Simulation summary

compound, symmetry, system, theory, remark, result
"acidic Sn–O hydrolysis (cluster: Sn(OH)3-OSn(OH)3, model for: SnO2, etchant: aq. H3O⁺)", -, hydrolysis in 1 M etchant with 3 extra explicit solvent waters, ωB97M-V/SMD//B3LYP-D4, "this method missed its lab check; includes the metal's uptake of water; the metal may hold too few waters; forms with a further bridge, which can be much lower, were left out", electronic energy of the reactant complex relative to the isolated reactants -168.6 kJ mol⁻¹; electronic energy change from isolated reactants to the transition state for tin–oxygen bond cleavage -118.9 kJ mol⁻¹; electronic energy of the product complex relative to the isolated reactants -145.4 kJ mol⁻¹
gas-phase DEA reaction TiO(OH)2 + e⁻ → Ti(OH)2 + O⁻, -, -, B2GP-PLYP-D3(BJ)//ωB97X-D3(BJ), not checked against measurements, thermodynamic energy threshold E_thr at 0 K 5.63 eV
clean iridium (111) surface, -, "reaction aniline → NHPh* + H* (by N-H scission), in-plane cell area 1.02 nm²", RPBE//r2SCAN+rVV10, r2SCAN+rVV10 missed its lab check on barriers, reaction barrier from the adsorbed state 1.03 eV; ETS relative to the separated reactants 0.75 eV
gas-phase reaction WCl5 + HCOOH → W(HCOO)Cl4 + HCl, -, -, PBE0-D3(BJ)//ωB97X-D3(BJ), the same calculation in ωB97M-V missed its lab check on transition metals' reaction enthalpies; strong spin-orbit coupling is left out, H(products) − H(reactants) at 298 K -12.9 kJ mol⁻¹
an O vacancy in amorphous In-Ga-Zn oxide (In:Ga:Zn = 4:1:1), -, -, HSE, "a learned potential made the glass; probably too shallow; leaves out levels buried in the valence band; some of its traps are shallow in r2SCAN, and may ionise in a larger cell", "σ of the occupied KS defect level over sites, charge 0 0.36 eV"
the reaction Ni(acac)2(g) + 2 SiH4(g) → NiSi2(s) + 3 C2H2(g) + 4 CO(g) + 8 H2(g), -, acac: acetylacetonate, rev-vdW-DF2, "this method missed its lab check, putting depositions too far uphill", "E_elec(products) − E_elec(reactants) 11.93 eV; thermodynamic driving force as ΔG of reaction at 200 °C, each gas at 1 bar 2.42 eV; thermodynamic driving force as ΔG of reaction at 300 °C, each gas at 1 bar 0.76 eV; thermodynamic driving force as ΔG of reaction at 400 °C, each gas at 1 bar -0.92 eV"
"aluminum-doped HfO2 in the polar Pca2_1 phase, Al on 6.25% of cation sites with compensating V_O on 1.56% of O sites", -, "εxx = εyy = 0% referred to the polar phase's (111) plane, this phase's own lowest-energy orientation, one SQS realization, Hf30Al2O63", HSE06 on r2SCAN+rVV10 geometries, not checked against measurements, "offset of the highest occupied level from that of the polar Pca2_1 film, aligned at the anions 0.00 eV; E_CBM − E_CBM(polar Pca21 film), aligned at the anions 0.00 eV"
missing O atom near the interface of Al2O3 with 4H-SiC(0001), -, "0.8 Å into the amorphous Al2O3 from interface 1, the Si face, (0001), of 4H-SiC against Al2O3, total charge +1, reaction: H in the O vacancy → the vacancy + H on a nearby anion", HISS, one path at one site in one model; the products have a lower arrangement; not checked against measurements, barrier height for the reverse reaction 0.18 eV; EFS − EIS 2.70 eV
zinc-blende GeSi, F-43m, Bi on Ge's site, DD-RSH-CAM, -, "nearest-neighbour Bi–Si distance, charge state +1 2.60 Å; displacement of Bi from the lattice site in charge state +1 0.04 Å"
the gas-phase dissociative electron attachment e⁻ + GeF3(OH) → GeF2(OH) + F⁻, -, -, ωB97M-V//ωB97X-D3(BJ), not checked against measurements, thermodynamic energy threshold E_thr at 0 K 1.94 eV
β-Ga2O3, C2/m, "vacancy of O next to a vacancy of O, on the O site with 3 Ga neighbours at a mean 1.91 Å and the O site with 3 Ga neighbours at a mean 1.87 Å, net spin 1 μB at charge +3 and 0 μB at charge +2, in a metastable form at charge +3", HSE, "one charge is never the lowest (negative U); the pair isn't bound at some charges; the host also self-traps holes; such barriers missed their lab check, and real ones can be far lower", "classical barrier to hole trapping by the defect in charge state +2, from configuration-coordinate curves 0.04 eV; non-radiative hole-capture barrier by Marcus theory, starting from charge state +2 0.06 eV"
tetragonal (P42/nmc) ZrO2 with Zn on 3.12% of the cation sites and compensating vacancies on 1.56% of the O sites, -, "clamped to the polar phase's (111) plane at +2% biaxial strain, in its own lowest orientation, one quasi-random Zr31ZnO63 cell", r2SCAN+rVV10, "the tetragonal cell is distorted, and is tetragonal only on average", unit-cell volume per cation site 34.19 Å³; mean in-plane stress (tensile positive) 2.5 GPa
bare (10-10) face of AlN, -, "surface Al atom (bonded to 3 N, and to O of the adsorbate; level with the adsorbate-free surface's top heavy atom; Al-N 1.80 to 1.90 Å, Al-adsorbate O 1.86 Å) beside reacted acetic acid (split into C2H3O2 (on Al) and H (on N)), coverage 1.08 × 10¹⁴ cm⁻²", HSE06 ΔSCF on r2SCAN+rVV10 geometries, "its lab check passed, but had no case like this; its calibration, in a metal, may not carry over; other products may be lower", "Al 2p3/2 BE (vs. E_vac of the adsorbate-free surface, one-point calibration to experiment) 77.86 eV"
La-doped zinc-blende Ga0.75Sc0.25N (12.5% of cations replaced), -, "fully relaxed Ga30Sc12La6N48 supercell, one special quasi-random structure", r2SCAN+rVV10, -, unit-cell volume per cation site 26.09 Å³
thermal ALD cycle Ni(PF3)4 → purge → Al(C2H5)3 → purge for NiAl on the Al/Ni-terminated (110) surface of NiAl, -, "doses: 10 Pa for 2 s then 100 Pa for 10 s, with 5 s purges", a mean-field microkinetic model on optB88-vdW//rev-vdW-DF2 (worse than guessing on published processes), "this model missed its lab check; no growth of NiAl, with solid C favoured; that may be false, as this functional puts deposition too far uphill", "net GPC (Al, 100 °C) 0.00 atoms/nm²; net GPC (Ni, 100 °C) 0.00 atoms/nm²; net GPC (Al, 200 °C) 0.00 atoms/nm²; net GPC (Ni, 200 °C) 0.00 atoms/nm²"
In2O3 in the amorphous state, -, "O atom (bonded to 4 In at 2.10 to 2.27 Å), pristine, quenched model 2", LAK on r2SCAN geometries, such values missed their lab check; a learned potential made the glass, oxygen-17 quadrupolar coupling C_Q 1.47 MHz
gas-phase reaction PI3 + NH3 → PI2(NH2) + HI, -, -, ωB97M-V//PBE0-D3(BJ), not checked against measurements; the barrier from the reactants' complex may be much higher, "single-step enthalpy of the transition state relative to separated reactants at 298 K 30.9 kJ mol⁻¹; activation Gibbs energy ΔG‡ at 298 K and 1 bar for a single step, with separated reactants as the zero of energy 73 kJ mol⁻¹; activation Gibbs energy ΔG‡ at 500 K and 1 bar for a single step, with separated reactants as the zero of energy 102 kJ mol⁻¹; activation Gibbs energy ΔG‡ at 700 K and 1 bar for a single step, with separated reactants as the zero of energy 131 kJ mol⁻¹"
"As dangling bond (backed by one Al, one Ga and one In) with added H near the interface of Al2O3 on As-terminated In0.5Ga0.5As(001)", -, "site in In0.5Ga0.5As, distance to interface 2 = 0.8 Å, lower (001) face with As termination, next to Al2O3", r²SCAN, one site in one model; the carrier is trapped on other atoms nearby; a lower structure may be missing; not checked against measurements, "hydrogen binding energy (positive when bound, relative to the free atom) for a charge-conserving reaction at q = 0 2.71 eV"
gas-phase reaction Co(iPr-dad)2 → Co(iPr-dad) + iPr-dad, -, "iPr-dad: 1,4-diisopropyl-1,4-diazabutadiene", r2SCAN+rVV10//PBE0-D3(BJ), not checked against measurements; a ground state's spin is unsure, 298 K enthalpy of reaction 339.3 kJ mol⁻¹
"antipolar orthorhombic (Pbca) Hf0.5Zr0.5O2 with Y on 3.12% of the cation sites, Gd on 3.12% of the cation sites and compensating vacancies on 1.56% of the O sites", -, "stress-free, one quasi-random Hf15Zr15YGdO63 cell", r2SCAN+rVV10, -, effective coordination number of yttrium 6.8; average bond length lav of Y 2.265 Å; effective coordination number of hafnium 6.8; average bond length lav of Hf 2.133 Å; effective coordination number of zirconium 6.7; average bond length lav of Zr 2.146 Å
gaseous BMe2Br⁺, -, "doublet, cation of: bromodimethylborane", ωB97X-D3(BJ), -, vibrational zero-point energy 2.066 eV
gaseous ZnMe(SH), -, name: methyl(sulfanyl)zinc, binary-encounter-Bethe (BEB) theory on Hartree-Fock orbitals with an ωB97M-V threshold, not checked against measurements, total ionisation cross section σ_ion for 10 eV electrons 0.0988 Å²; total ionisation cross section σ_ion for 12 eV electrons 0.705 Å²; total ionisation cross section σ_ion for 15 eV electrons 1.97 Å²; total ionisation cross section σ_ion for 20 eV electrons 4.30 Å²; total ionisation cross section σ_ion for 30 eV electrons 7.25 Å²; total ionisation cross section σ_ion for 50 eV electrons 9.52 Å²
reaction Ru(cod)(CO)3(g) + 19 O3(g) → Ru(s) + 11 CO2(g) + 6 H2(g) + 19 O2(g), -, "cod: 1,5-cyclooctadiene", r2SCAN+rVV10//rev-vdW-DF2, "this method missed its lab check, putting depositions too far uphill", "E_elec(products) − E_elec(reactants) -71.57 eV; thermodynamic driving force as ΔG of reaction at 200 °C, each gas at 1 bar -82.70 eV; thermodynamic driving force as ΔG of reaction at 300 °C, each gas at 1 bar -84.85 eV; thermodynamic driving force as ΔG of reaction at 400 °C, each gas at 1 bar -86.98 eV"
amorphous SiO2 with 4.1 OH per nm², -, "reaction O-H* + Hf(NMe2)4 → O-Hf(NMe2)3* + HNMe2 (Hf(NMe2)4 = tetrakis(dimethylamido)hafnium) at a full inhibitor layer of bis(dimethylamino)dimethylsilane (bound by SiMe2(NMe2)2 + H* → SiC4H12N* + C2H7N; 2.1 per nm²), less one molecule per cell,, 1.45 nm² cell", ωB97M-V//r2SCAN+rVV10, not checked against measurements; one patch of a glass that a learned potential made; the reference layer relaxed to a lower form; the slab has a lower form, "ΔEr for forming the adsorbed products from the non-interacting reactants -2.17 eV; reaction energy to the fully separated products, referenced to the separated reactants -1.43 eV"
isolated B⁰–Al⁰ atom pair, -, "lowest electronic state found, positive when Al carries the partial positive charge", scalar-relativistic r2SCAN, -, dipole moment with the atoms 1.3 Å apart 0.71 D; dipole moment with the atoms 1.4 Å apart 0.84 D; dipole moment with the atoms 1.5 Å apart 0.99 D; dipole moment with the atoms 1.6 Å apart 1.12 D; dipole moment with the atoms 1.8 Å apart 1.35 D
"In-Ga-Zn oxide (amorphous, 3:1:1 metal atomic ratio)", -, "In atom (bonded to 5 O; 3.81 Å from the defect) at an O vacancy holding one H (charge +1; as H on metal; the missing O was bonded to 3 In and 1 Ga; nearest metals Ga at 2.0 Å, In at 2.3 Å, In at 2.4 Å, In at 2.5 Å and In at 2.9 Å)", HSE06 on r2SCAN geometries, "such values missed their lab check, which had only other elements; a learned potential made the glass", ¹¹⁵In NQCC (C_Q) 177 MHz
zinc blende AlN with Ca on 12.5% of the cation sites and Ti on 12.5% of the cation sites, -, "stress-free, one quasi-random Al36Ca6Ti6N48 cell", r2SCAN+rVV10, -, mean net Bader charge of Al 2.48 e; mean net Bader charge of Ti 2.01 e; mean net Bader charge of Ca 1.42 e; mean net Bader charge of N -2.29 e
bare InP(110) facet, -, "reaction MoO2Cl2 → MoO2Cl* + Cl* (dissociative adsorption), in-plane supercell area 1.47 nm²", RPBE//r2SCAN+rVV10, r2SCAN+rVV10 missed its lab check on barriers, energy barrier measured from the adsorbed state 0.04 eV; ETS relative to separated reactants -0.19 eV; activation energy for the back reaction 0.49 eV
layer of atomic O on the Al-terminated θ-CuAl2(001) surface, -, 5.5 O atoms per nm², rev-vdW-DF2, this method missed its lab check on pure metals, "mean adsorption energy per O atom (O taken from gaseous H2O minus H2, negative if exothermic) -2.33 eV"
the gas-phase addition MoO2F2 + CH3OH → MoO(CH3O)(OH)F2, -, -, ωB97X-D3(BJ), -, product H-O distance for the bond that was broken 3.43 Å; MBO(H···O) for the cleaved bond in the product 0.00; length of the newly formed Mo–O bond in the product 1.83 Å; BO_Mayer(Mo–O) of the new bond in the product 1.09; length of the newly formed H–O bond in the product 0.97 Å; BO_Mayer(H–O) of the new bond in the product 0.94
shandite Ni3S2Sn2, -, structure optimized with r2SCAN, r2SCAN + spin-orbit coupling + Boltzmann transport with a constant mean free path, not checked against measurements, "transverse ordinary magnetoresistance Δρ/ρ0 (three-axis mean, B × mean free path = 100 T·nm) 1.8 %; transverse ordinary magnetoresistance Δρ/ρ0 (three-axis mean, B × mean free path = 1000 T·nm) 48 %; orbital LMR at B × MFP = 100 T nm (mean of three axes) 1.4 %; orbital LMR at B × MFP = 1000 T nm (mean of three axes) 23 %"
gas-phase dissociation HiPr-amd → CH3CHNC(CH3)NHCH(CH3)2 + CH3, -, "parent molecule: N,N'-diisopropylacetamidine", PBE0-D3(BJ)//ωB97X-D3(BJ), not checked against measurements, bond dissociation energy at 0 K 2.99 eV